Ta<sub>3</sub>Ru<sub>4</sub>Ga (P4/mmm, No. 123) was studied in r2SCAN meta-GGA, where its mean Bader charge (Ta) equals 1.26 e, its mean Bader charge (Ru) equals -1.03 e and its mean Bader charge (Ga) equals 0.36 e.

Within r2SCAN meta-GGA, Rb<sub>2</sub>AgBrF<sub>8</sub> (Immm, No. 71) is found to have a mean Bader charge (Rb) of 0.93 e, a mean Bader charge (Ag) of 1.52 e, a mean Bader charge (Br) of 1.53 e and a mean Bader charge (F) of -0.61 e.

KNaPb<sub>2</sub>Cl<sub>6</sub> (R3, No. 146) was studied in r2SCAN+rVV10, where its mean Bader charge (K) equals 0.86 e, its mean Bader charge (Na) equals 0.89 e, its mean Bader charge (Pb) equals 1.34 e and its mean Bader charge (Cl) equals -0.74 e.

Within r2SCAN meta-GGA, Cu<sub>3</sub>FeS<sub>4</sub> (P-43m, No. 215) is found to have a mean Bader charge (Cu) of 0.60 e, a mean Bader charge (Fe) of 1.00 e and a mean Bader charge (S) of -0.70 e.

low-temperature LiGaSi<sub>2</sub>O<sub>6</sub> clinopyroxene was studied in r2SCAN meta-GGA, where its mean Bader charge (Li) equals 0.91 e, its mean Bader charge (Ga) equals 2.07 e, its mean Bader charge (Si) equals 3.34 e and its mean Bader charge (O) equals -1.61 e.

YRhSi<sub>2</sub> (Cmcm, No. 63) was studied in r2SCAN meta-GGA, where its mean Bader charge (Y) equals 1.74 e, its mean Bader charge (Rh) equals -1.73 e and its mean Bader charge (Si) equals 0.00 e.

AcMn3Ga4O12 (Im-3) was studied in r2SCAN+U, where its mean Bader charge (Mn) equals 1.82 e, its mean Bader charge (Ga) equals 2.00 e, its mean Bader charge (Ac) equals 2.27 e and its mean Bader charge (O) equals -1.31 e.

C<sub>19</sub>H<sub>17</sub>NO<sub>3</sub> (P-1, No. 2) was studied in r2SCAN+rVV10, where its mean Bader charge (C) equals 0.19 e, its mean Bader charge (H) equals 0.08 e, its mean Bader charge (O) equals -1.21 e and its mean Bader charge (N) equals -1.31 e.

Within r2SCAN meta-GGA, CaPdGa<sub>3</sub> (I4mm, No. 107) is found to have a mean Bader charge (Ca) of 1.42 e, a mean Bader charge (Pd) of -1.09 e and a mean Bader charge (Ga) of -0.11 e.

Within r2SCAN meta-GGA, Y2WO3(SeO3)3 (P-1) is found to have a mean Bader charge (Y) of 2.34 e, a mean Bader charge (W) of 3.05 e, a mean Bader charge (Se) of 2.11 e and a mean Bader charge (O) of -1.17 e.

YSc<sub>5</sub>Ru<sub>4</sub> (P4/mmm, No. 123) was studied in r2SCAN meta-GGA, where its mean Bader charge (Y) equals -0.18 e, its mean Bader charge (Sc) equals 1.41 e and its mean Bader charge (Ru) equals -1.71 e.

SrSc<sub>2</sub>S<sub>3</sub> (P-3m1, No. 164) was studied in r2SCAN meta-GGA, where its mean Bader charge (Sr) equals 1.43 e, its mean Bader charge (Sc) equals 1.65 e and its mean Bader charge (S) equals -1.58 e.

HfVAl (Cmcm, No. 63) was studied in r2SCAN meta-GGA, where its mean Bader charge (Hf) equals 0.71 e, its mean Bader charge (V) equals 0.08 e and its mean Bader charge (Al) equals -0.80 e.

Within r2SCAN meta-GGA, Y<sub>3</sub>Ru<sub>2</sub>Ge (P4/mmm, No. 123) is found to have a mean Bader charge (Y) of 1.54 e, a mean Bader charge (Ru) of -1.62 e and a mean Bader charge (Ge) of -1.38 e.

Within r2SCAN meta-GGA, Th2ScNi2 (P4/mbm) is found to have a mean Bader charge (Th) of 1.04 e, a mean Bader charge (Sc) of 0.92 e and a mean Bader charge (Ni) of -1.50 e.

Mg<sub>2</sub>Zn<sub>2</sub>In (Cmmm, No. 65) was studied in r2SCAN meta-GGA, where its mean Bader charge (Mg) equals 1.52 e, its mean Bader charge (Zn) equals -0.92 e and its mean Bader charge (In) equals -1.21 e.